| Crystal | Space group | Case | Method | Remark | Result |
|---|---|---|---|---|---|
| rutile vanadium dioxide | - | (110) facet, 6.4-Å-thick slab | GGA-PBEsol | - | D(E) averaged from about 0.2 eV below to about 0.2 eV above E<sub>F</sub> 0.390 states/eV per atom; spin polarization ratio near the Fermi energy 53.62 %; largest on-site spin moment 0.837 μ_B |
| hexagonal TaW<sub>2</sub>MoP<sub>4</sub> | P-6m2, no. 187 | (11-20) facet, 6.5-Å-thick slab | r2SCAN meta-GGA | - | D(E) averaged from about 0.2 eV below to about 0.2 eV above E<sub>F</sub> 0.754 states/eV per atom |
| orthorhombic TiMoSi | Pnma, no. 62 | (001) facet, 4.0-Å-thick slab | HSE06 hybrid DFT | - | D(E) averaged from about 0.2 eV below to about 0.2 eV above E<sub>F</sub> 0.647 states/eV per atom |
| tetragonal RhPt<sub>2</sub>Ni<sub>2</sub>Al<sub>5</sub> | P4/mmm, no. 123 | - | HSEsol+SOC | - | D(E) averaged from about 0.2 eV below to about 0.2 eV above E<sub>F</sub> 0.287 states/eV per atom |
| MgY2S3 | I4/mmm | (001) surface, 8.2 Å film | HSE06 hybrid DFT | - | D(E) averaged from about 0.2 eV below to about 0.2 eV above E<sub>F</sub> 0.458 states/eV per atom |
| Sc5RuPd4 | P4/mmm | (110) surface, 4.6 Å film | r2SCAN meta-GGA | - | D(E) averaged from about 0.2 eV below to about 0.2 eV above E<sub>F</sub> 0.655 states/eV per atom |
| tetragonal Ta<sub>4</sub>NbW | P4/mmm, no. 123 | - | DFT-LDA | - | D(E) averaged from about 0.2 eV below to about 0.2 eV above E<sub>F</sub> 1.148 states/eV per atom |
| Pd4Au5 | - | (001) film, about 12 Å thick ({100} on the underlying cubic axes), with Ag for the outermost Au | HSE06 hybrid DFT | - | D(E) averaged from about 0.2 eV below to about 0.2 eV above E<sub>F</sub> 0.343 states/eV per atom |
| PtPb2 | I4/mcm | (100) surface, 13.9 Å film | SOGGA | - | D(E) averaged from about 0.2 eV below to about 0.2 eV above E<sub>F</sub> 0.497 states/eV per atom |
| tetragonal SrRhZn | P4/nmm, no. 129 | (100) facet, 6.7-Å-thick slab | HSE06 hybrid DFT | - | D(E) averaged from about 0.2 eV below to about 0.2 eV above E<sub>F</sub> 0.280 states/eV per atom |
| monoclinic MnPt<sub>2</sub>Cu<sub>6</sub> | C2/m, no. 12 | - | r2SCAN+rVV10 | not the ground state | D(E) averaged from about 0.2 eV below to about 0.2 eV above E<sub>F</sub> 0.324 states/eV per atom; spin polarization ratio near the Fermi energy -7.23 %; largest on-site spin moment 3.979 μ_B |
| tetragonal ZrNi<sub>2</sub>Si<sub>2</sub> | P4/nmm, no. 129 | (100) facet, 5.7-Å-thick slab | GGA-PBEsol | - | D(E) averaged from about 0.2 eV below to about 0.2 eV above E<sub>F</sub> 0.615 states/eV per atom |